DFT results

| Crystal | Space group | Functional | Remark | Result |
|---|---|---|---|---|
| CuAlI2Cl2 | No. 5 | r²SCAN+rVV10 | - | enthalpy of formation -0.99 eV/atom |
| La3AuGeSe7 | P63 | r²SCAN+rVV10 | - | energy above the hull (EAH) 0.0 meV/atom; cohesion energy 4.91 eV/atom; crystallographic density Dx 6.62 g/cm³; formation energy with SOC -1.620 eV/atom |
| Ba2Pd2Ag | No. 71 | r2SCAN | metallic, and in good metals electrons carry most of the heat | ratio of bulk to shear moduli (K/G) 2.79; speed of longitudinal sound waves 3.15 km/s; transverse acoustic velocity 1.55 km/s; mean acoustic wave velocity 1.74 km/s; Debye temperature (ΘD) 173 K; κph,min 0.39 W/(m K) |
| PrPtAl | No. 62 | r2SCAN | - | 400–700 nm absorption cross section per volume of a sphere in water in the small-particle limit 21 μm²/μm³; 700–1350 nm absorption cross section per volume of a sphere in water in the small-particle limit 4.8 μm²/μm³ |
| Sr2FeO4 | No. 14 | r²SCAN+U | - | hole mass along the b-axis 11 mₑ; hole effective mass at 6 degrees from the crystallographic a direction 12 mₑ |
| Sr2Cu(AsO4)2 | No. 12 | r²SCAN+U | - | NN As–O separation 1.66 Å; NN Cu–O separation 1.94 Å; NN Sr–O separation 2.45 Å |
| KTeO2F | No. 14 | r2SCAN | - | average Bader volume per K atom 19.9 Å^3; average Bader volume per Te atom 19.7 Å^3; average Bader volume per O atom 17.3 Å^3; average Bader volume per F atom 16.6 Å^3 |
| Pd4Cu3In2 | No. 12 | r2SCAN | - | enthalpy of formation -0.34 eV/atom |
| Y2Au4InGa3 | P-4m2 | r2SCAN | - | 4d-projected electron count per Y site in the occupied bands 2.0; centroid of the occupied Y 4d PDOS (EF = 0) -2.36 eV; 5d-projected electron count per Au site in the occupied bands 9.5; centroid of the occupied Au 5d PDOS (EF = 0) -5.25 eV; 5s-projected electron count per In site in the occupied bands 1.1; centroid of the occupied In 5s PDOS (EF = 0) -6.16 eV |
| CuCoHfS4 | Imma | r²SCAN shifted to the HSE06 gap | - | refractive index n along [100] at λ = 589 nm 3.79; index of refraction for b-polarized light (589 nm) 3.46; refractive index along the c axis at 589 nm 4.07 |
| CrPSe2S2 | No. 12 | r²SCAN+rVV10 | - | elastic constant C11 109 GPa; elastic constant C12 33.0 GPa; elastic constant C13 8.8 GPa; elastic constant C22 74.6 GPa; elastic constant C23 12.3 GPa; elastic constant C33 31.6 GPa |
| CuMnWO6 | No. 102 | HSE06 | - | calculated smallest valence-to-conduction band separation at the same k-point 1.91 eV; calculated energy gap including spin-orbit interaction 1.51 eV |